Computed values

Crystal	Symmetry	Case	Functional	Median phonon mean free path for heat conduction [nm]	Median heat-carrier speed [km s⁻¹]	Median relaxation time τ of the heat carriers [ps]
Ca2LaRuO6	P-1	at 600 K	DFT (r2SCAN)	14	3.2	3.5
Sr3Ga4O9	P-1	at 300 K	DFT (r2SCAN)	27	2.6	9.5
tetragonal Fe2SrBa2O6	#139	600 K	r2SCAN+U	17	2.8	5.1
trigonal MoWTeSeS2	#156	600 K	r2SCAN+rVV10	82	2.7	19
Ti3V2O9	C2/c	at 600 K	r2SCAN+U	16	4.2	2.6
Ca4BiNTe	Cmcm	at 600 K	r2SCAN+rVV10	23	2.2	9.0
hexagonal WFe2Ba3O9	#186	600 K	r2SCAN+U	10	2.5	3.4
monoclinic VTaO4	#12	600 K	r2SCAN+U	26	3.0	7.3
tetragonal AuBa2Te2F2	#115	300 K	r2SCAN+rVV10	36	1.7	20
delafossite silver chromite	#166	600 K	r2SCAN+U	22	4.4	4.5
cubic La2SrSe4	#227	600 K	r2SCAN+rVV10	8.7	1.7	5.4
triclinic Ga2ZnTe2Se2	#1	300 K	r2SCAN+rVV10	99	2.0	46
CuSb3(PO4)6	R3	at 600 K	DFT (r2SCAN)	4.1	2.8	1.3
orthorhombic SnLi2TeO6	#34	300 K	DFT (r2SCAN)	24	3.1	6.2
tetragonal VTiN2	#123	300 K	DFT (r2SCAN)	190	5.2	32
triclinic BaMn2P4O14	#2	600 K	r2SCAN+U	4.4	2.5	2.2
VP4	C2/c	at 300 K	DFT (r2SCAN)	69	4.1	16
ZnSnGe2O6	C2/c	at 300 K	DFT (r2SCAN)	1.7	1.8	1.0
rhombohedral RhBO3	#167	300 K	DFT (r2SCAN)	150	4.5	30
yavapaiite-type BaGe(PO4)2	C2/m	at 300 K	DFT (r2SCAN)	7.1	2.9	2.7
monoclinic indium antimonate	#14	600 K	DFT (r2SCAN)	26	3.4	7.6
orthorhombic PtRb2S2	#71	300 K	r2SCAN+rVV10	22	2.2	11
tetragonal BiAlCo2Nb2	#122	600 K	DFT (r2SCAN)	40	2.8	12
spinel Cu2GeO4	I41/amd	at 600 K	DFT (r2SCAN)	28	3.2	8.0
tetragonal BeZnSi2N4	#82	600 K	DFT (r2SCAN)	65	4.8	12
monoclinic cobalt metaborate	#15	300 K	r2SCAN+U	34	4.5	6.7
orthorhombic ZnCd2S3	#44	300 K	DFT (r2SCAN)	150	2.1	64
HgIn4As4Se	R3m	at 600 K	r2SCAN+rVV10	9.0	1.6	5.9
Ba2GdInSe5	Cmc21	at 600 K	r2SCAN+rVV10	11	1.6	6.4
hexagonal CuY3SiSe7	#173	300 K	DFT (r2SCAN)	24	2.2	10
NiS2O6F2	P-3	at 300 K	r2SCAN+U+rVV10	15	2.6	5.0
tetragonal GaAg2BSe4	#82	300 K	DFT (r2SCAN)	4.0	1.3	3.6